Calculations on rhombohedral Hg₂PCl (space group R3m, no. 160) with PW91 (remark: doubtful: it includes the strain energy of another functional's geometry) yield a formation energy from the elements of -0.1 eV/atom.

With PET-OMat-S (machine-learned potential), we obtain for Hf3SnO8 (space group P-4m2) (at 6 GPa) an atomic volume of 11 Å3/atom.